Simulation summary

hexagonal TaNi5 (P-62m)
functional: vdW-DF-cx
calculated band gap: 0.0 eV

LaBiRuAlO6 (R3)
functional: r2SCAN meta-GGA
volume: 12 Å³/atom

tetragonal Pd3Au (I4/mmm), at p = 8 GPa
functional: optB88-vdW
lowest optical phonon at the zone centre (negative if imaginary): 129.9 cm⁻¹

tetragonal Ba2HfS2Te2 (I4/mmm)
functional: DFT (PBEsol)
volume: 30 Å³/atom

rhombohedral ZnB2GeO6 (R-3)
functional: SevenNet-0 (machine-learned potential)
formation energy: -2.0 eV/atom

Ga2BiSbS8 (Cmmm)
functional: HSE06 hybrid DFT
formation energy: -0.1 eV/atom

monoclinic Ag2Ga2TeSe3 (C2)
functional: HSE12s
calculated band gap: 1.5 eV

AlNH2 (P3m1), on the lattice of GaNH2
functional: HLE16
calculated smallest direct gap: 6.084 eV

tetragonal BeZnS2 (P-4m2)
functional: mBEEF
formation energy: -1.0 eV/atom

MgCdZn3S5 (R3m)
functional: r2SCAN meta-GGA
remark: doubtful
mean lattice thermal conductivity at 300 K: 9.517 W/(m K)
lattice thermal conductivity along the c axis at 300 K: 5.195 W/(m K)

monoclinic Al4N3As (Cm)
functional: DFT (PBEsol)
density of states within about 0.2 eV of the Fermi level: 0.063 states/eV per atom

orthorhombic Ta4W3Al (Pmmm)
functional: SOGGA
volume: 16 Å³/atom

monoclinic RuPSe (P2_1/c), (001)-plane biaxial strain: +1.5%
functional: BLYP
energy relative to the unstrained cell: 7.580 meV/atom
mean in-plane stress, positive in tension: 4.301 GPa

ZrTi2Te6 (P-31m)
functional: rVV10
calculated band gap: 0.0 eV

TiNi2P2 (I4/mmm), on the lattice of ScNi2P2
functional: DFT (PBEsol)
density of states within about 0.2 eV of the Fermi level: 0.448 states/eV per atom
Drude plasma energy (mean over directions): 3.020 eV
Drude plasma energy (in the basal plane): 3.213 eV
Drude plasma energy (along c): 2.592 eV
resistivity times mean free path, ρλ (mean over directions): 19.38 10⁻¹⁶ Ω m²
resistivity times mean free path, ρλ (in the basal plane): 16.98 10⁻¹⁶ Ω m²

monoclinic AgBO2 (C2/m)
functional: r2SCAN+rVV10
hole mass (harmonic mean over directions): 2.039 m_e

InAl5As6 (C222)
functional: optPBE-vdW
formation energy: -0.5 eV/atom

cubic HfAu3S4 (P-43m)
functional: PBEsol+SOC
density of states within about 0.2 eV of the Fermi level: 0.757 states/eV per atom

monoclinic AlSCl (C2/m)
functional: r2SCAN+D3(BJ)
volume: 24 Å³/atom

infinite-layer LaNiO2, (100)-plane biaxial strain: -1%
functional: r2SCAN meta-GGA
remark: doubtful
volume: 13 Å³/atom

Y2Zr4Pt5Rh (I4/mmm)
functional: PBEsol+DMFT
largest lasting moment of a d shell in the paramagnet: 0.072 μB
largest instantaneous moment of a d shell: 1.232 μB
mass enhancement of the quasiparticles: 1.012

hexagonal Lu4SnN2S (P-6m2)
functional: r2SCAN meta-GGA
calculated band gap: 0.0 eV

tetragonal RuO4 (I-42m)
functional: HSE06+D3
remark: without LO-TO splitting
highest zone-center phonon: 1009 cm-1

tetragonal NbRu3 (I4/mmm)
functional: DFT (PBEsol)
volume: 14 Å³/atom